{"compound": "double perovskite La2CuRhO6", "method": "r2SCANh", "volume [Å³/atom]": 12}
{"compound": "ScSbO4", "space_group": "Pnc2", "method": "r2SCAN+rVV10", "volume [Å³/atom]": 12}